Simulation summary

Task: estimate the r²SCAN result for the (100) Bi2CdCa2 surface [Cmc21] (9.5 Å thick).
Answer: E_vac − E_CBM 3.46 eV

Task: estimate the WC result for the (11-20) AlB3N4 surface [R3m] (6.7 Å thick) (remark: doubtful: it includes the strain energy of another functional's geometry).
Answer: surface energy σ 1.85 J/m^2